Within rVV10, a free-standing 2D crystal of monoclinic S2Se6Sn3Ta (No. 10) (1L) (remark: doubtful) is found to have a work function of 5.58 eV. Within DFT-PBEsol, a (010) slab of orthorhombic AlMnSi (No. 62) (4.5 Å thick film) (remark: doubtful) is found to have a work function of 4.38 eV. Within BLYP, a (10-10) slab of hexagonal Al3Ca3NiSi2 (No. 189) (5.9 Å thick film) is found to have a work function of 2.39 eV. Within v2-sregTM, the (110) surface of Sr2Ir (Fm-3m) (7.6 Å film) is found to have a work function of 2.93 eV. Within DFT (r2SCAN), a (001) slab of monoclinic Ba3CuPd3 (No. 12) (14.9 Å thick film) is found to have a work function of 2.45 eV. Within HISS, a (101) slab of tetragonal CrSi (No. 129) (10.3 Å thick film) is found to have a work function of 4.96 eV. In experiments on CrSi (P213), the work function is 3.47 eV (298 K). Within DFT-PBEsol, the (111) surface of Ni2As (Fm-3m) (12.5 Å film) is found to have a work function of 4.78 eV. Within hybrid DFT (HSE06), the (100) surface of CaNi2SiAs (I4mm) (6.0 Å film) is found to have a work function of 3.88 eV. Within hybrid DFT (HSE06), the (001) surface of Ag8Al (I4/mmm) (8.1 Å film) is found to have a work function of 4.19 eV. Within HISS+SOC, a (11-20)-oriented film of CsF6Pt (≈8-Å-thick layer with the outermost F substituted by Cl, indices in the ordered crystal's lattice basis) is found to have a work function of 8.06 eV. Within DFT (r2SCAN), a (110) slab of tetragonal GeP (5.0 Å thick film) is found to have a work function of 5.05 eV. Within DFT-PBEsol, a (010) slab of monoclinic Sn2SrZn (No. 11) (9.0 Å thick film) is found to have a work function of 3.83 eV. A (110) slab of orthorhombic Gd2Mg3Ni2 (No. 65) (11.4 Å thick film) was studied in HISS, where its work function equals 3.38 eV. A (100) slab of orthorhombic Mo3TaTi (No. 42) (9.5 Å thick film) was studied in DFT (r2SCAN), where its work function equals 3.77 eV. The (11-20) surface of MgLaSc2Pd4 (R-3m) (9.1 Å film) was studied in DFT (r2SCAN), where its work function equals 3.55 eV. Within hybrid DFT (HSE06), a (110) slab of tetragonal Ag2ScY3 (No. 123) (10.1 Å thick film) is found to have a work function of 3.08 eV.